r²SCAN+rVV10 gives Lu12AsPS8 (Amm2) a formation energy of -1.89 eV per atom.
DFT-PBEsol gives an ultrathin sheet of MnPSe₄ (C2/m, no. 12) (1L) (remark: doubtful: it includes the strain energy of another functional's geometry) a formation energy of -0.24 eV per atom.
DFT-r2SCAN gives the yttrium molybdenum nitride YMoN₃ (P2₁/m, no. 11) a formation energy of -1.11 eV per atom.
DFT-r2SCAN gives RhPtAg (P4/nmm) a formation energy of -0.02 eV per atom.